First-principles data

Compound	Symmetry	System	Theory	Remark	Result
Cl2ILa	P21/m	-	SCAN+rVV10	doubtful	hole effective mass (harmonic mean over directions) 1.684 m0
Zr2TeSe	Pmc21	1 + 1 superlattice	LAK	-	density of states within about 0.4 eV of the Fermi energy 0.375 states/eV per atom
IrPtW2	P2/m	4/4 superlattice	GGA-PBEsol	-	atomic volume 14.9 Å³ per atom
Ga2Ir	C2/m	-	r²SCAN	-	formation energy from the elements -0.45 eV/atom